Simulation summary

BaPbHf2O6 (Imm2, orthorhombic) was studied in GGA-PBEsol (remark: without LO-TO splitting), where its highest phonon wavenumber at q = 0 (without LO–TO splitting) equals 810 cm^-1. Cu2In (Cmcm) was studied in PET-MAD-S 1.6 (machine-learned potential) (remark: without LO-TO splitting), where its highest phonon wavenumber at q = 0 (without LO–TO splitting) equals 204 cm^-1. Within LDA, YClBr2 (C2/m, monoclinic) (remark: without LO-TO splitting) is found to have a highest phonon wavenumber at q = 0 (without LO–TO splitting) of 266 cm^-1. Within r²SCAN, PbHg3S2Te2 (R3m, rhombohedral) (remark: doubtful: differences from other cells or methods may come from unequal k-meshes, smearings or other settings; without LO-TO splitting) is found to have a highest phonon wavenumber at q = 0 (without LO–TO splitting) of 226 cm^-1. YBiO4 (C2/c) was studied in r²SCAN (remark: without LO-TO splitting), where its highest phonon wavenumber at q = 0 (without LO–TO splitting) equals 641 cm^-1. LuInSe2 (R3m, rhombohedral) was studied in PET-MAD-S 1.6 (machine-learned potential) (remark: without LO-TO splitting), where its highest phonon wavenumber at q = 0 (without LO–TO splitting) equals 166 cm^-1. GeZr2S3Se3 (P3m1) (+0.75% biaxial strain in the (10-10) plane) was studied in rVV10 (remark: without LO-TO splitting), where its highest phonon wavenumber at q = 0 (without LO–TO splitting) equals 314 cm^-1. Within GGA-PBEsol, Ba2Tl2O5 (Ima2, orthorhombic) (under biaxial strain of +1.2% in the (001) plane) (remark: without LO-TO splitting) is found to have a highest phonon wavenumber at q = 0 (without LO–TO splitting) of 546 cm^-1.